Task: estimate the r²SCAN result for trigonal Zr2C [P-3m1].
Answer: density ρ 6.163 g cm⁻³, average nearest-neighbor distance 2.303 Å, lattice parameter a 3.331 Å, c-axis length 5.453 Å and mean Zr-site bond distance (CN = 3) 2.303 Å

Task: estimate the GGA-PBEsol result for tetragonal Pt12Mn3Sc [P4/mmm].
Answer: average volume per atom 14.7 Å³ per atom